Computed values

| formula | case | theory | result |
|---|---|---|---|
| gaseous Ru(MeCp)(dmpd) | name: (2,4-dimethylpentadienyl)(methylcyclopentadienyl)ruthenium | ωB97M-V//ωB97X-D3(BJ) | Ru 4d contribution to the orbital from which the electron is removed in vertical ionisation 79 %; C 2p contribution to the orbital from which the electron is removed in vertical ionisation 16 %; rms radius of the hole orbital for vertical ionization 1.4 Å |
| gaseous RuCl2(CO) | name: carbonyldichlororuthenium | ωB97M-V//ωB97X-D3(BJ) | Ru 4d contribution to the orbital from which the electron is removed in vertical ionisation 47 %; Cl 3p contribution to the orbital from which the electron is removed in vertical ionisation 45 %; O 2p contribution to the orbital from which the electron is removed in vertical ionisation 5 %; rms radius of the hole orbital for vertical ionization 2.0 Å |